Simulation summary

compound	symmetry	system	theory	remark	defect formation enthalpy ΔHf [eV]
In₃Al₃As₂Sb₄	Cm, #8	neutral Al vacancy (next to 1 As and 3 Sb), 36-atom cell, from the pure elements	DFT-HSE06	doubtful: it includes the strain energy of another functional's geometry	2.28
Ni₂Ge	P6̄2m, #189	neutral Ni vacancy (12-fold site), 27-atom cell, Ge-rich	SCAN+rVV10	doubtful: it includes the strain energy of another functional's geometry	0.31
SrAgAl6	P4/mmm	neutral Al vacancy (5-fold site), 32-atom cell, from the pure elements	OFR2	doubtful: it includes the strain energy of another functional's geometry	1.20
TiAgCuAl₉	P4mm, #99	neutral Al vacancy (next to 8 Al, 2 Cu and 2 Ti), 24-atom cell, from the pure elements	DFT-HSE06	doubtful: it includes the strain energy of another functional's geometry	1.23
Rb₂NaIrCl₆	I4/m, #87	neutral Cl vacancy (6-fold site), 30-atom cell, from the pure elements	DFT (LDA)	-	3.77
Ge₃Si₇	I4̄m2, #119	neutral Si vacancy (site 2 of 4), 50-atom cell, Si-rich	r2SCAN+rVV10	-	4.05
RbAgSiF₆	P312, #149	neutral Rb self-interstitial, 27-atom cell, from the pure elements	DFT-PBEsol	-	-0.49
La₃PdSn₃Ge₂	P31m, #157	neutral Sn vacancy, 27-atom cell, from the pure elements	PET-OMAD-S (machine-learned potential)	-	0.66
CaPd4Al6	P-6m2	neutral Al vacancy (11-fold site), 33-atom cell, from the pure elements	DFT-r2SCAN	-	2.03
Ga3Al3As4Sb2	P3m1	neutral As-on-Sb antisite (next to 3 Al and 1 Ga), 48-atom cell, from the pure elements	BEEF-vdW	doubtful: it includes the strain energy of another functional's geometry	-0.97
Hf2Zr2TiN5	I4mm	neutral Hf vacancy (site 1 of 2), 50-atom cell, from the pure elements	PET-MAD-S 1.6 (machine-learned potential)	-	1.57
Y₃IrPd₂Al₃	P31m, #157	neutral Y antisite on the Al site, 27-atom cell, from the pure elements	DFT-PBEsol	-	1.16
Ti₄CoPt₃Si₄	Pm, #6	neutral Ti vacancy (next to 1 Co, 5 Pt, 5 Si and 4 Ti), 24-atom cell, from the pure elements	r2SCAN+SOC	doubtful: it includes the strain energy of another functional's geometry	3.30
LaPd₂O₄	I4₁/a, #88	neutral O self-interstitial, 28-atom cell, from the pure elements	optB88-vdW	doubtful: it includes the strain energy of another functional's geometry	1.55
BaCaZnTe₃	Cmcm, #63	neutral Ba antisite on the Ca site, 36-atom cell, from the pure elements	DFT-HSE06	-	0.02
GaAlSb₂	P4̄m2, #115	neutral Sb vacancy (next to 4 Ga), 48-atom cell, from the pure elements	DFT-r2SCAN	-	3.43
La2Pt4Ga3Al	P-4m2	neutral Pt-on-Ga antisite (4-fold site), 30-atom cell, from the pure elements	DFT-PBEsol	-	0.60
TaNbV2O10	P1	neutral O vacancy (site 7 of 10), 28-atom cell, from the pure elements	DFT-r2SCAN	-	1.65
MgCdSTe	Pmm2	neutral Cd vacancy, 32-atom cell, from the pure elements	DFT-PBEsol	-	2.69
Zr₂RuGa₈	P4/mmm, #123	neutral Zr vacancy, 44-atom cell, from the pure elements	DFT-r2SCAN	-	2.03
VCr₂Mn	F4̄3m, #216	neutral Cr vacancy (next to 4 Cr and 4 V), 32-atom cell, from the pure elements	DFT-PBEsol	-	2.14
LiTiP2O7	P21	neutral Ti vacancy, 44-atom cell, from the pure elements	r2SCAN+rVV10	doubtful: a label or description may not fit the structure that was computed	5.01
RbYIn₂Cl₆	R3, #146	neutral Y self-interstitial, 30-atom cell, from the pure elements	DFT-PBEsol	-	0.01
Hf4Nb2Al3C3	C2/c	neutral H interstitial, 24-atom cell, from the pure elements	LAK	doubtful: it includes the strain energy of another functional's geometry	-0.45